Simulation summary

N2H4* dissociation to NH2NH* + H* on C2H5/Ru(10-15) with 5.9 C2H5 species/nm² (surface cell area 1.35 nm²) was studied in optB88-vdW//rev-vdW-DF2 (remark: the same calculation in rev-vdW-DF2 missed its lab check on clean surfaces' barriers; the layer rearranges into a lower form than its reference; the layer rearranges into a higher form than its reference, and a lower one may exist; the layer has a lower arrangement that the search missed; the barrier may be too high, as the path starts above the reactants' lowest state; the search may have missed a lower arrangement of the layer), where its transition-state energy relative to the separately adsorbed products equals 1.35 eV. Within r²SCAN+rVV10, one Pb atom on free-standing pristine monolayer 1T-PtS2 (remark: not checked against measurements) is found to have an energy barrier for passing through the monolayer from the landing site of 3.63 eV. Within r2SCAN meta-GGA, AlN, layered hexagonal, buckling suppressed by constraint, cation-site dopants Ca (16.7%) and Ti (16.7%) (Al32Ca8Ti8N48 SQS supercell, one configuration, coherent with wurtzite (0001) at 0% biaxial strain) (remark: the same calculation in HSE06 missed its lab check) is found to have a calculated band gap (counting any defect levels) of 0.79 eV. A surface Co atom (bonded to 9 Co, and to C and Ga of the adsorbate; 0.2 Å above the adsorbate-free surface's top heavy atom) beside intact adsorbed GaMe3 on clean Co(0001) (adsorbate coverage of 1.19 per nm²) was studied in RPBE ΔSCF on r²SCAN+rVV10 geometries (remark: its lab check passed, but had no case like this; its calibration, in a metal, may not carry over; at best metastable, as a reacted form is lower; about the mean of a spin-split line), where its Co 2p3/2 core-level binding energy (CLBE, Fermi-level reference, aligned to one measured peak) equals 778.12 eV. Within harmonic transition-state theory on rev-vdW-DF2, the reaction Si3H8* → SiH3SiH2* + SiH3* on Si-terminated PtSi(011) (axes b < a < c) precovered with 3.8 CH3 per nm² (1.58 nm² cell) (remark: this method missed its lab check on clean surfaces' barriers) is found to have a log10 of the forward rate constant in s⁻¹ at 200 °C of 5.6, a log10 of the forward rate constant in s⁻¹ at 300 °C of 6.7, a log10 of the forward rate constant in s⁻¹ at 400 °C of 7.4, a base-10 logarithm of the per-site reverse rate constant in s⁻¹ at 300 °C and unit coverages of -5.5 and a log10 of the reactive sticking coefficient at 300 °C, neglecting site blocking by the layer of -5.4. Within r²SCAN+rVV10, non-polar orthorhombic (Pbcn) HfO2 with Gd on 12.5% of the cation sites and F on 6.25% of the anion sites (stress-free, one quasi-random Hf28Gd4O60F4 cell) (remark: not checked against measurements; 4f levels left out) is found to have a calculated band gap (counting any defect levels) of 5.35 eV. dissociation of adsorbed SiH4 into SiH3* and H* on the Ni/Si-terminated (111) surface of NiSi at a Cp precoverage of 1.9 nm⁻² (surface cell area 1.54 nm²) was studied in harmonic transition-state theory on rev-vdW-DF2 (remark: this method missed its lab check on clean surfaces' barriers; the surface itself rearranges; any barrier to entering the layer is left out), where its log10 of the reactive sticking coefficient at 300 °C, neglecting site blocking by the layer equals -1.1. Within PBEsol + defect scattering theory, one extra Ir atom in cobalt disilicide (CoSi2) (Fm-3m, #225) (occupying a Co site after displacing its Co atom) (remark: not checked against measurements; less reliable, as a host atom has left its site) is found to have a residual resistivity per atomic percent in the dilute limit of 8.69 μΩ cm per at.%. Within r2SCAN meta-GGA, the Al-S pair (Al on Mo's site and S on Mo's site) in Mo (Im-3m) (108-site supercell, 5.11 Å apart, on lattice sites 5.23 Å apart, sharing no host neighbours) is found to have a change in total relaxation volume on association of the two defects of 0.0 Å3, a maximum host-atom displacement of 0.04 Å, a q_Bader(Al) of 1.05 e, a d_min(Al-Mo) of 2.75 Å, an off-center displacement of Al of 0.02 Å and a q_Bader(S) of -1.03 e. Within r2SCAN meta-GGA, an In atom (neighbours O at 2.00, 2.06, 2.08 and 2.09 Å; nearest metal Zn at 3.03 Å; 2.82 Å from the defect) at an O vacancy with one H 3.5 Å away (charge 0; as H on metal; the missing O was bonded to 3 In; the metals nearest to the vacant site are In at 2.0 Å, In at 2.3 Å, In at 2.5 Å, In at 2.8 Å and Zn at 3.4 Å) in amorphous phase of In-Ga-Zn-O with 5:1:6 cation stoichiometry (remark: a learned potential made the glass; it may ionize in a larger cell; this form is never the stable one in HSE06) is found to have an atomic s spin population ρs in the PAW sphere of 0.002 electrons, a p component of the local spin magnetization in the PAW sphere of 0.001 electrons and a d component of the site-projected spin magnetisation (PAW sphere) of 0.002 electrons. Within ωB97M-V/C-PCM//B3LYP-D4, the aqueous cleavage of the Si-Si bond of Si(SiH3)2F-SiH3 (a cluster model of silicon) by acid hydrolysis with H3O⁺ (3 further explicit waters, etchant at 1 mol/L, associative path) (remark: this method missed its lab check; a structure keeps a stray imaginary mode; probably too high, as the hydronium must stay beside the bond) is found to have a G(adduct intermediate) − G(separated reactants) at 25 °C of 107.9 kJ/mol. Hacac adsorbed on Al/Cu-terminated η2-CuAl(001) (axes b < c < a) (Hacac: acetylacetone (enol)) was studied in detailed balance with unit sticking on optB88-vdW//rev-vdW-DF2 (remark: the same calculation in rev-vdW-DF2 missed its lab check on binding energies), where its log10(kd/s⁻¹) for desorption at 200 °C equals -7.7, its log10(kd/s⁻¹) for desorption at 300 °C equals -3.0 and its log10(kd/s⁻¹) for desorption at 400 °C equals 0.3.